- α-cristobalite SiO₂(101) with a single-silanol surface concentration of 4.9 × 10¹⁴ cm⁻², reaction O-Si(SiCl3)Cl2* + iPrOH → O-Si(SiCl3)Cl(OiPr)* + HCl (co-reactant's ligand exchange; following O-H* + Si2Cl6 → O-Si(SiCl3)Cl2* + HCl; the grafted Si is bonded to one O of the surface; SiCl3 = trichlorosilyl), calculated in a cell of 1.63 square nanometers: HSE06-D3(BJ)//r2SCAN+rVV10 (remark: r2SCAN+rVV10 missed its lab check on barriers; a higher saddle may lie on the way) E_a (from the adsorbed state) 0.65 eV, E(TS) − E(separated reactants) -0.22 eV, activation barrier for the reverse reaction, starting from the adsorbed products 0.59 eV